DFT results

| Formula | Space group | Functional | Remark | Result | experiment |
|---|---|---|---|---|---|
| CoBr2 | P-3m1, trigonal | DFT-PBEsol | - | compression modulus 15 GPa | bulk modulus = 24.9 GPa |
| monoclinic LaNbO4 | - | revPBE | of the electrons alone, at long wavelengths | RI 2.13; birefringence magnitude 0.0578 | refractive index = 2.105 (at 589 nm, middle principal value) |